First-principles data

OsHgNaO4 (space group Cmcm, No. 63) by r2SCAN+rVV10 shifted to the HSE06 gap => refractive index at 589 nm (along a) 2.20, refractive index at 589 nm (along b) 2.14, refractive index at 589 nm (along c) 2.08
La2Cu4AuGe3 (space group P-4m2) by DFT (r2SCAN) => interband ε2 (0.5 eV) 54, interband ε2 (0.75 eV) 47, interband ε2 (1 eV) 35, interband ε2 (1.25 eV) 25, interband ε2 (1.5 eV) 22, interband ε2 (2 eV) 14